Computed values

* HNiO$_2$ (Pmn2$_1$): HSE06 (remark: doubtful: it includes the strain energy of another functional's geometry) formation energy -0.91 eV per atom [lab value: HNiO2 (phase not stated): formation enthalpy -391.2 kJ/mol (298 K)]
* Sc$_5$HfAg$_4$ (P4/mmm): HSE06 formation energy -0.21 eV per atom
* NbRh (Pmma): HSE06 (remark: doubtful: it includes the strain energy of another functional's geometry) formation energy -0.53 eV per atom
* ordered Mg$_{0.5}$Hg$_{0.5}$SiP$_2$ (I$\bar{4}$): PET-OMat-S (machine-learned potential) formation energy -0.26 eV per atom